The (001) surface of La2O2Te (I4/mmm) (ending in half a plane of Te over La) was studied in r²SCAN, where its E_surf equals 0.7 J/m^2.
Within r²SCAN, the (103) facet of scandium(III) sulfide (No. 70) (terminated by Sc2S3 over Sc2S3) is found to have an E_surf of 0.6 J/m^2.
Within r²SCAN, the (100) facet of gadolinium nickel phosphide (GdNi4P2) (No. 136) (terminated by a half layer of Gd over Ni) is found to have an E_surf of 1.9 J/m^2.
Within r²SCAN, the (101) facet of LaMnOSe2 (No. 12) (terminated by O over Se) is found to have an E_surf of 0.8 J/m^2.
The (110) surface of PbTiO3 (P2/c) (ending in O over PbTi) was studied in r²SCAN, where its E_surf equals 0.6 J/m^2.
Within r²SCAN, the (110) facet of calcium niobium oxide (CaNb2O4) (No. 57) (terminated by 2 Nb over 4 O and Ca) is found to have an E_surf of 1.9 J/m^2.
The (101) facet of lithium calcium germanate (No. 121) (terminated by a half layer of Ca over O) was studied in r²SCAN, where its E_surf equals 1.1 J/m^2.
The (011) facet of silver bismuth zirconium sulfide (AgBiZrS4) (No. 74) (terminated by a half layer of Bi over Ag) was studied in r²SCAN, where its E_surf equals 0.3 J/m^2.